MgP4O11 (P21/c); r2SCAN; Vzz at the Mg nucleus 0.53 ×10²¹ V/m²; asymmetry parameter of the electric field gradient at Mg 0.82; Mg NQCC (absolute value) 2.53 MHz; highest Mg NQR frequency 0.688 MHz
Cl6 Mg1 Na1 Pu1 (P-31c); r²SCAN+U; Vzz at the Na nucleus -0.033 ×10²¹ V/m²; asymmetry parameter of the electric field gradient at Na 0.50; Na NQCC (absolute value) 0.082 MHz; highest Na NQR frequency 0.043 MHz; Vzz at the Mg nucleus -0.024 ×10²¹ V/m²; asymmetry parameter of the electric field gradient at Mg 0.82
In1 Ni5 Sc12 (Immm); r2SCAN; Vzz at the In nucleus 4.83 ×10²¹ V/m²; asymmetry parameter of the electric field gradient at In 0.31; In NQCC (absolute value) 90.1 MHz; highest In NQR frequency 14.9 MHz
Na3Cu(NO3)(P2O7)·3H2O (P21/m); r²SCAN+U; Vzz at the Cu nucleus -15.6 ×10²¹ V/m²; asymmetry parameter of the electric field gradient at Cu 0.02; Cu NQCC (absolute value) 83.1 MHz; highest Cu NQR frequency 41.6 MHz; Vzz at the N nucleus -0.46 ×10²¹ V/m²; asymmetry parameter of the electric field gradient at N 0.79
Cu2 In1 Y1 (Pmma); r2SCAN; Vzz at the Y nucleus 2.66 ×10²¹ V/m²; asymmetry parameter of the electric field gradient at Y 0.56; Vzz at the In nucleus -6.68 ×10²¹ V/m²; asymmetry parameter of the electric field gradient at In 0.24; In NQCC (absolute value) 125 MHz; highest In NQR frequency 20.7 MHz
Ge2 O7 Sc2 (Fd-3m); r2SCAN; Vzz at the Sc nucleus -4.80 ×10²¹ V/m²; asymmetry parameter of the electric field gradient at Sc 0.00; Sc NQCC (absolute value) 25.5 MHz; highest Sc NQR frequency 5.47 MHz; Vzz at the Ge nucleus 2.93 ×10²¹ V/m²; asymmetry parameter of the electric field gradient at Ge 0.00
Ag5 O6 Pb2 (P-31m); r2SCAN; Vzz at the Pb nucleus 4.80 ×10²¹ V/m²; asymmetry parameter of the electric field gradient at Pb 0.00; Vzz at the O nucleus -5.05 ×10²¹ V/m²; asymmetry parameter of the electric field gradient at O 0.03; O NQCC (absolute value) 3.13 MHz; highest O NQR frequency 0.937 MHz
BaSr7Cu2Co6O24 (Amm2); r²SCAN+U; Vzz at the Ba nucleus -1.00 ×10²¹ V/m²; asymmetry parameter of the electric field gradient at Ba 0.63; Ba NQCC (absolute value) 5.68 MHz; highest Ba NQR frequency 3.02 MHz; Vzz at the Cu nucleus 2.52 ×10²¹ V/m²; asymmetry parameter of the electric field gradient at Cu 0.05